DFT-LDA run on tetragonal Zr3SnO8 (No. 121) (remark: doubtful: it includes the strain energy of another functional's geometry) finished: energy of mixing ΔE_mix (reference states: ZrO2 and SnO2, both in space group P42/nmc) = -8.204 meV atom⁻¹
DFT (PBEsol) run on ZrSnO4 (I41/a) (remark: doubtful: the cell and its end members may not have kept one structure) finished: energy of mixing ΔE_mix (reference states: ZrO2 and SnO2, both in space group P42/nmc) = -15.72 meV atom⁻¹